formula  case  functional  remark  Ni 4s share of the extra electron's orbital in the relaxed anion [%]  O 2p share of the extra electron's orbital in the relaxed anion [%]  share of the extra electron's orbital in the relaxed anion that lies outside the free atoms' occupied shells [%]  root-mean-square radius of the extra electron's orbital in the relaxed anion [Å]
gaseous Ni(OMe)  name: methoxonickel  ωB97M-V//ωB97X-D3(BJ)  a ground state's spin is unsure; an electronic state is unsure  67  8  19  2.1